Simulation summary

r2SCAN meta-GGA predicts that an O atom (bonded to 1 In, 1 Ga and 1 Zn at 1.85 to 2.11 Å) in InGaZnO$_4$ in the amorphous phase (pristine structure from quench run 7) (remark: such values missed their lab check; a learned potential made the glass) has a quadrupole coupling C_Q of ¹⁷O of 5.85 MHz and a field-gradient asymmetry η of 0.70.